Simulation summary

[DFT-r2SCAN] Ga4Al4As5Sb3 (space group P3m1): calculated occupied-unoccupied gap = 0.044 eV
[DFT-HSE06] 2H delafossite YCuO2, Sb at the Y position, 1 in 8: substitution energy = 7.33 eV
[r2SCANh] In2Al3Sb5 (space group #8), Ga at the In position, 1 in 6: calculated largest energy gap near the Fermi level = 1.434 eV, calculated occupied-unoccupied gap = 1.434 eV
[DFT-PBEsol] (010) CaBi2O4 surface (space group #43), 8.9 Å film: conduction band minimum below the vacuum level = 2.65 eV
[DFT-PBEsol] Sr2PdCuAs4 (space group Amm2), (010) surface, 11.0 Å film (remark: doubtful): average DOS within approximately ±0.2 eV of the Fermi level = 0.499 states/eV per atom
[DFT-r2SCAN] V2Mn3CoSi2 (space group R3m), (11-20) surface, 7.9 Å film (remark: doubtful): magnetic moment per atom = 0.50 μB per atom
[WC] BaSrAl4 (space group #216): average DOS within approximately ±0.4 eV of the Fermi level = 0.521 states/eV per atom
[DFT-PBEsol] InGeTe3, 2D form: conduction band minimum below the vacuum level = 4.27 eV